Task: estimate the optB88-vdW result for a (10-10)-oriented film of Ca$_{2}$MgIn$_{6}$ (thickness ≈ 11 Å, indices referred to the ordered cell, Tl substituted for the outermost In).
Answer: work function Φ 3.61 eV

Task: estimate the r2SCAN result for Ni$_\text{Pt}$ (site 2 of 3) in Ca$_{2}$MgPt$_{4}$Ge$_{3}$ (C222, no. 21) (site fraction 1/12).
Answer: a-axis lattice constant 5.934 Å, lattice parameter b 5.890 Å, lattice parameter c 10.70 Å, average distance from the dopant site to its 4 nearest neighbors 2.373 Å and atomic volume change ΔΩ/Ω$_{0}$ -1.065 %

Task: estimate the BEEF-vdW result for neutral N$_\text{i}$ in BaAuZnIn (R3m, no. 160) (supercell size: 32 atoms).
Answer: density of states N(E) averaged over approximately E$_{F}$ ± 0.4 eV 0.557 states/eV per atom

Q: What does LDA give for N$_\text{Se}$ (site 3 of 3) in a sheet of In$_{8}$Te$_{2}$Se$_{3}$S$_{3}$ (site fraction 1/6) (remark: doubtful)?
A: The IP is 5.53 eV.